Simulation summary

harmonic transition-state theory on rev-vdW-DF2 gives the reaction dmbd* + O* → CH3C(CH2)C(CH2)CH2* + OH* on Ru(10-15) (dmbd: 2,3-dimethylbutadiene) (remark: this method missed its lab check on barriers) a log10 k_fwd (s⁻¹ per site, unit coverages) at 200 °C of -4.5, a log10 k_fwd (s⁻¹ per site, unit coverages) at 300 °C of -1.5, a log10 k_fwd (s⁻¹ per site, unit coverages) at 400 °C of 0.6 and a lg(k_rev/s⁻¹) at 300 °C, site-normalised, unit coverages of 0.1.

LDA + Landauer transport gives the Ir/Ti/Ir sandwich with fcc (111) leads and a 2-plane hcp Ti(0001) spacer (stacking sequence from the bottom, 16:13:16 surface-cell match, coherency strain at most 1.8%, relative azimuthal rotation of close-packed rows between neighbours 14° then 14°, untwinned leads of identical orientation) (remark: the same calculation in r2SCAN missed its lab check on sharp joins of pure metals; an idealized interface; a layer is distorted or partly rebuilt; its magnetic state is unsure; a lower structure may exist) an AR_↑ of 3.21 fΩ m² and a spin-down resistance-area product of 3.21 fΩ m².

r²SCAN with HSE06 band edges gives a B_i center in argutite (GeO2) (best-case growth conditions for incorporation, μ_B = -2.26 eV with the elemental standard state as zero) (remark: a lower state may be missing; not checked against measurements) a ΔEf(q = +1) with the Fermi energy at the VBM of 1.75 eV.

r²SCAN predicts that an O atom (bonded to 2 In, 1 Ga and 1 Zn; 3.39 Å from the defect) at an O vacancy (charge 0; the missing O was bonded to 3 In and 1 Ga; nearest metals In at 1.6 Å, In at 2.2 Å, In at 2.5 Å, Ga at 2.6 Å and Zn at 3.4 Å) in a-InGaZnO4 (low density, 4.75 g/cc) (remark: not checked against measurements; a learned potential made the glass; with the core hole its sign may differ) has an O 1s binding energy shift in the initial-state approximation, relative to the O mean in the pristine film of -0.01 eV and an initial-state ΔBE(O 1s) vs. the same atom without the defect of 0.10 eV.

CCSD(T)//ωB97X-D3(BJ) predicts that the gas-phase dissociative electron attachment e⁻ + SbH(NHMe)2 → SbH(NHMe) + NHMe⁻ (remark: not checked against measurements) has a thermodynamic threshold (T = 0 K) of 2.07 eV.

r²SCAN+rVV10//rev-vdW-DF2 predicts that the reaction Co(CH3NC(CH3)NCH2)* → Co* + CH3NC(CH3)NCH2* on Co/Si-terminated CoSi(100) precovered with 6.8 SiCl per nm² (1.17 nm² cell) (remark: the same calculation in rev-vdW-DF2 missed its lab check on clean surfaces' barriers; the layer has a lower arrangement that the search missed; the saddle has no imaginary mode on a rigid slab; the energy of spin polarization is rev-vdW-DF2's; the layer rearranges into a lower form than its reference; the slab's lower magnetic state isn't used; it binds differently on the clean surface) has a transition-state energy relative to that on the clean surface, both referenced to the gas phase of -0.48 eV.

PBEsol + Landauer transport predicts that the L12 Al3Sc(111) / 11 atomic planes of Ta-terminated rock-salt TaN(111) / L12 Al3Sc(111) junction (bottom-to-top order, 4:13:4 commensurate interface supercell (surface cells per layer), max. strain 2.1%, layer-to-layer twist of close-packed rows 14°, then 14°, top electrode twinned with respect to the bottom one) (remark: the same calculation in r2SCAN missed its lab check on sharp joins of pure metals; an idealized interface) has an AR of 4.20 fΩ m², a ⟨R⟩, average electron reflection probability of 69.3 % and a ballistic Landauer conductance per unit area of 0.1649 ×10¹⁵ S/m².

HSE predicts that an N dangling bond bonded to two Si and one Ga, close to the interface of Si3N4 on polar GaN faces (1.4 Å into the amorphous Si3N4 from interface 1, the Ga face, (0001), of GaN against Si3N4, total charge +1, reaction: N-H + H on an anion → bare N + H2) (remark: one path at one site in one model; a lower spin state wasn't relaxed; not checked against measurements) has an Ea (forward) of 5.15 eV, an activation energy of the reverse reaction of 0.23 eV and a total-energy change from initial to final state of 4.92 eV.

GGA-PBEsol predicts that HfO2 (polar orthorhombic Pca2₁) doped with Al on 18.8% of the cation sublattice and charge-balanced by vacancies on 4.69% of O sites (mechanically free, single Hf26Al6O61 SQS, monodomain, long axis as 1, polarization as 3, sign of P taken from the fluorite reference) (remark: not checked against measurements; the polar phase is strongly distorted) has a thin-film piezoelectric coefficient d33,f along c, substrate-clamped of -14.86 pm/V.

DFT-LDA predicts that wz-Al0.83Sc0.17N with a cation-site La concentration of 16.7% (fully relaxed, one Al32Sc8La8N48 SQS, uniform switching through the layered hexagonal (P6_3/mmc) structure) (remark: not checked against measurements) has a barrier height for polarization switching of 174.0 meV per formula unit, a ΔE between final and initial polarization states, E_final − E_initial, with dopants kept on their original sites of -21.1 meV per formula unit and a spontaneous polarization Ps (half the switched charge along c) of 108.7 μC/cm².

DD-PBE0 on HSE06 geometries gives Se on Si's site next to a vacancy of Si in diamond cubic Si in Fd-3m (charge +1, spin 1/2, about Cs symmetry, nucleus: Si with 3 Si at 2.36 to 2.48 Å, 3.68 Å from the atom with the most spin, mean of 2 alike) (remark: the isotropic part lacks core polarization) an isotropic ²⁹Si hyperfine parameter A_iso of -37.2 MHz and an axial spin-dipolar term b of the ²⁹Si A-tensor (A∥ = a_iso + 2b) of -2.47 MHz.

transition-state theory on optB88-vdW//r²SCAN+rVV10 (no better than guessing on published processes) predicts that the initial uptake of (cyclopentadienyl)tris(dimethylamido)hafnium after the inhibitor trichloro(propyl)silane (100 Pa; a layer with a one-molecule gap in each cell wherever it stays) on bare Cu(111) versus amorphous SiO2 with 4.1 OH per nm² (precursor at 10 Pa) (remark: r2SCAN+rVV10 missed its lab check on sticking probabilities; first steps on ideal surfaces, not a film's selectivity; one patch of a glass that a learned potential made; the slab has a lower form; this approach missed its lab check on selectivity; uptake on Cu(111) may be too high) has a log10 of the ratio of the uptake rate on Cu(111) to that on SiO2 at 150 °C of -0.1, a log10 of the ratio of the uptake rate on Cu(111) to that on SiO2 at 250 °C of -0.8 and a log10 of the ratio of the uptake rate on Cu(111) to that on SiO2 at 350 °C of -1.6.